First-principles data

a-InGaZnO (In:Ga:Zn = 1:3:2), Zn atom (bonded to 5 O; 3.61 Å from the defect) at an O vacancy holding two H (charge 0; as two H on metals; the missing O was bonded to 2 In, 1 Ga and 1 Zn; nearest metals In at 1.6 Å, Ga at 1.8 Å, Zn at 2.7 Å, In at 3.3 Å and Ga at 3.8 Å) | r²SCAN (remark: such values missed their lab check; a learned potential made the glass; the structure isn't a minimum in HSE06; includes a lasting rearrangement of the glass) | quadrupole coupling C_Q of ⁶⁷Zn: 9.9 MHz | field-gradient asymmetry η: 0.89
BaF$_{2}$ (111), reaction Ba* + 2 F* + Hacac(g) → Ba vacancy + BaF(acac)(g) + HF(g) at a top Ba atom (originally bonded to 7 F), 1.48 nm² surface cell | r²SCAN+rVV10 (remark: this method missed its lab check on which materials etch) | overall reaction energy per atom removed: 5.72 eV
ZrO$_{2}$ glass, reaction Zr-O + NH3 → Zr-NH2 + H-O of one molecule with one Zr-O bond, one representative bond, d(Zr–O) = 2.05 Å, forming ∠Zr–O–Zr = 98° and 140°, attacked Zr bound to 7 O, leaving O to 3 Zr | PBE0-D3(BJ) on r²SCAN+rVV10 geometries (remark: not checked against measurements; a learned potential made the glass; other bonds change too; the search is unsure in glasses with a metal; includes a lasting rearrangement of the glass) | energy of the molecule beside the bond before it reacts (relative to the free gas and the empty glass): 0.91 eV
metallic rhodium (Rh) (Fm$\bar{3}$m), Ni_Rh at the (111) intrinsic stacking fault | r²SCAN (remark: not checked against measurements) | segregation energy (on the site nearest the fault plane, negative if bound): -0.072 eV